Computed values

Compound, Space group, Case, Functional, Y magnetic moment in the lowest-energy configuration [μB], ΔV_rel (ground state) [Å3], Shortest Y-Al distance in the lowest-energy state [angstrom]
Al (aluminum), "Fm3̄m, No. 225", "vacancy-mediated migration of yttrium, on the Al sublattice, in a pair with one Al vacancy", DFT-r2SCAN, 0, 12.5, 2.90